DFT results

amorphous InGaZnO4, Zn atom (neighbours O at 1.93, 2.06, 2.11 and 2.44 Å; H at 1.71 Å; nearest metal Zn at 2.72 Å; 1.71 Å from the defect) at an O vacancy holding two H (charge 0; as two H on metals; the missing O was bonded to 2 In, 1 Ga and 1 Zn; nearest metals Ga at 2.1 Å, In at 2.2 Å, Zn at 2.3 Å, In at 2.5 Å and Zn at 3.2 Å) | r²SCAN (remark: such values missed their lab check; a learned potential made the glass) | quadrupole coupling C_Q of ⁶⁷Zn -13.9 MHz | field-gradient asymmetry η 0.54